Computed values

crystal & case & theory & remark & Pt 4f7/2 binding energy (referenced to the Fermi level, calibrated to one measured line) [eV] & Pt 4f7/2 CLS relative to the substrate component [eV] \\
\hline
clean (111) surface of platinum & surface Pt atom (bonded to 9 Pt, and to O of the adsorbate; 0.1 Å above the adsorbate-free surface's top heavy atom; one of 3 alike) beside reacted H2O2 (split into 2 × OH (on Pt)), at a coverage of 0.94/nm² & PBEsol ΔSCF on r2SCAN+rVV10 geometries & other products may be lower & 71.17 & 0.11 \\